{"compound": "MnPd5P", "space_group": "#123", "system": "with the lattice vectors of MnNi5P", "method": "DFT-PBEsol", "average nearest-neighbor distance [Å]": 2.290, "mean first-shell distance at the Pd site [Å]": 2.390}
{"compound": "AlGa2PAs2", "space_group": "#119", "system": "uniaxially strained by +3% along [100]", "method": "DFT-PBEsol", "remark": "doubtful", "static dielectric constant ε_0": 13.6}
{"compound": "Ni3In2Se2 shandite", "system": "16 GPa", "method": "DFT-HSE06", "remark": "without LO-TO splitting", "highest phonon wavenumber at q = 0 (without LO–TO splitting) [cm^-1]": 399}
{"compound": "KNa3S2", "space_group": "P-4m2", "method": "DFT-PBEsol", "remark": "without LO-TO splitting", "highest phonon wavenumber at q = 0 (without LO–TO splitting) [cm^-1]": 222}
{"compound": "IrNiCu2", "space_group": "#99", "method": "PET-OMat-S (machine-learned potential)", "volume per atom [Å^3/atom]": 12.4}
{"compound": "B2NP", "space_group": "I-42d", "method": "DFT (LDA)", "remark": "doubtful: it includes the strain energy of another functional's geometry", "formation enthalpy [eV atom⁻¹]": -0.62}
{"compound": "K2NaTa3O9", "space_group": "#164", "method": "DFT-r2SCAN", "volume per atom [Å^3/atom]": 12.6}
{"compound": "quaternary Heusler MnCoNiSn", "method": "PET-OMat-S (machine-learned potential)", "volume per atom [Å^3/atom]": 13.7}
{"compound": "TaPt2SSe5", "space_group": "P3m1", "system": "-1.6% biaxial strain in the (0001) plane", "method": "SCAN", "average DOS within approximately ±0.2 eV of the Fermi level [states/eV per atom]": 0.223}
{"compound": "MgPbGeO4", "space_group": "#26", "method": "DFT-HSE06", "remark": "doubtful", "calculated min. direct gap [eV]": 0.588}
{"compound": "SnGeSSe", "space_group": "#160", "system": "0.5 GPa", "method": "DFT-r2SCAN", "calculated min. direct gap [eV]": 0.379}
{"compound": "ordered ZnS0.5Se0.5", "space_group": "#122", "method": "DFT-r2SCAN", "volume per atom [Å^3/atom]": 21.1}
{"compound": "L12 FePt3", "space_group": "#221", "system": "+1.6% biaxial strain parallel to (001)", "measured": "unstrained FePt3 (Cu3Au type, Pm-3m): ordered moment 3.3 μB (for Fe, atomically ordered, neutron diffraction)", "method": "r2SCAN+rVV10", "remark": "not the ground state", "average DOS within approximately ±0.2 eV of the Fermi level [states/eV per atom]": 0.744, "average electron speed at the Fermi level [10⁵ m/s]": 4.193, "spin polarization around the Fermi energy [%]": -27.13, "largest local magnetic moment (spin contribution) [μB]": 3.524}
{"compound": "In3BN3P", "space_group": "P3m1", "system": "+2% biaxial strain in the (11-20) plane", "method": "N12", "strain energy per atom [meV per atom]": 9.701, "avg. in-plane stress (+ = tension) [GPa]": 5.471}
{"compound": "Hg3ZnS2Te2", "space_group": "#25", "system": "+2.4% biaxial strain parallel to (001)", "method": "DFT-r2SCAN", "volume per atom [Å^3/atom]": 29.1}
{"compound": "ZrVAs", "space_group": "#139", "method": "PBEsol+DMFT", "calculated band-gap energy [eV]": 0.00}